Simulation summary

crystal	case	method	remark	areal density of contacts from the film's N to the electrode's Co [per nm²]	shortest length of contacts from the film's N to the electrode's Co [Å]	mean length of contacts from the film's N to the electrode's Co [Å]	areal density of contacts from the film's Al to the electrode's Co [per nm²]	shortest length of contacts from the film's Al to the electrode's Co [Å]	mean length of contacts from the film's Al to the electrode's Co [Å]
Co(0001)/w-Al$_{0.86}$Sc$_{0.14}$N(0001)/Co(0001) junction in short circuit	8 cation planes thick, ordered alloy with zigzag chains of the rarer cation, hcp Co strained to fit the film, abrupt single-domain model, at the interface that the polarization points away from	r2SCAN+rVV10	not checked against measurements; an electrode reconstructed	19.7	2.04	2.16	16.4	2.54	2.73